DFT results

compound	symmetry	method	result
C11H17F3N2O2	P-1	r2SCAN+rVV10	nearest neighbours (H–O) 1.01 Å; nearest neighbours (H–N) 1.02 Å; nearest neighbours (C–H) 1.08 Å; nearest neighbours (C–O) 1.25 Å; nearest neighbours (C–N) 1.33 Å; nearest neighbours (C–F) 1.34 Å
Sr2Pt4Zn3Sn	P-4m2	r²SCAN	resistivity times mean free path along worst axis 31.7 ×10⁻¹⁶ Ω m²
Pd6GaSn2	P-62m	r²SCAN	unscreened plasma energy of free electrons 5.64 eV; least unscreened plasma energy over polarisations 5.54 eV; lowest plasmon 17.58 eV; sunlight absorbed by an opaque piece 41 %; daylight through a 10 nm film 20 %; width of hyperbolic range 0.00 eV
C4H20MnN4O18V6	P-1	r2SCAN+U+rVV10	elastic constant (C44) 18.7 GPa; elastic constant (C55) 23.0 GPa; elastic constant (C66) 17.9 GPa; elastic constant (C14) 1.5 GPa; elastic constant (C15) 0.4 GPa; elastic constant (C16) -4.5 GPa